| compound | symmetry | method | remark | net moment [μB/atom] |
|---|---|---|---|---|
| Ag8In7NbTe8Se8 | C2 | r2SCAN+rVV10 | - | 0.00 |
| triclinic KY₇Mo₈F₄₈ | P1̄ | r2SCAN+U | the magnetic order is undecided | 0.34 |
| orthorhombic Mg₂ZnS₃ | Cmc2₁ | DFT-HSE06 | - | 0.00 |
| monoclinic PdSi₃₁B₁₆P₁₆ | C2 | DFT-r2SCAN | - | 0.03 |
| Pb7In16HfO40 | Fmm2 | DFT-r2SCAN | - | 0.00 |
| triclinic TlY₁₇Ir₆O₃₆ | P1 | DFT-r2SCAN | - | 0.00 |
| Sc4SeS2 | Cmcm | r2SCAN+rVV10 | - | 0.00 |
| cubic Mo₃PdPtN | P2₁3 | DFT-r2SCAN | - | 0.00 |
| tetragonal ScB₄ | P4/mbm | r2SCAN+rVV10 | - | 0.00 |
| tetragonal Ag₁₆Zn₈ZrSi₇Se₃₂ | I4̄ | r2SCANh | - | 0.00 |
| monoclinic GdY₃Fe₄O₁₂ | Pm | r2SCAN+U | the magnetic order is undecided | 0.35 |
| trigonal Ge₃Te₂Se | P3̄m1 | HSE06+D3 | - | 0.00 |
| monoclinic NiIn₁₅Sb₈P₈ | C2 | r2SCAN+rVV10 | - | 0.00 |
| rhombohedral HgIn₄As₄Se | R3m | r2SCANh | - | 0.00 |
| tetragonal Al₄GeSb₂Te | I4̄2m | r2SCAN+rVV10 | - | 0.00 |
| orthorhombic Ca₂AgSi₃ | Fmmm | DFT-r2SCAN | - | 0.00 |